{"formula": "amorphous Al2O3 (bare surface)", "case": "one impact of a neutral 15 eV Ar atom, at normal incidence, aiming point 0.1 Å from the highest-lying atom (O), impact line 0.10 Å from top O and 1.49 Å from Al 0.5 Å deeper than the top, slab temperature 0 K", "xc": "PBEsol on r2SCAN geometries", "remark": "not checked against measurements; one trajectory, not a mean; a learned potential made the glass", "E_final − E_initial (relaxed slab + outgoing species at rest vs. untouched slab + free projectile) [eV]": 1.65}
{"formula": "bare Cu(111)", "case": "one impact of a neutral 5 eV F atom, incident along the normal, on a line that passes 0.71 Å from Cu at the top and 1.90 Å from Cu at the top, slab at 0 K", "xc": "r2SCAN meta-GGA", "remark": "not checked against measurements; a longer run might end differently; one trajectory, not a mean", "ΔE_final of the relaxed F-holding slab and everything that left it, at rest, relative to the untouched slab plus free F [eV]": -3.88}
{"formula": "bare silicon (100) with p(2×2) dimer buckling", "case": "one impact of a neutral 5 eV F atom, perpendicular incidence, nominal impact point 0.1 Å from the topmost Si, incidence axis 0.10 Å from Si in the top layer and 1.82 Å from Si 1.4 Å below that layer, Ts = 0 K", "xc": "r2SCAN+rVV10 on r2SCAN geometries", "remark": "not checked against measurements; one trajectory, not a mean", "ΔE_final of the relaxed F-holding slab and everything that left it, at rest, relative to the untouched slab plus free F [eV]": -4.59}
{"formula": "fluorinated monoclinic HfO2(-111), with 18.3 F per nm²", "case": "one impact of a neutral 35 eV Ar atom, incident along the normal, aimed at a point 0.1 Å from the highest atom, which is F, on a line that passes 0.08 Å from F 1.8 Å above the top and 0.69 Å from Hf at the top, slab at 0 K", "xc": "RPBE on r2SCAN geometries", "remark": "not checked against measurements; one trajectory, not a mean", "E_final − E_initial (relaxed slab + outgoing species at rest vs. untouched slab + free projectile) [eV]": 7.43}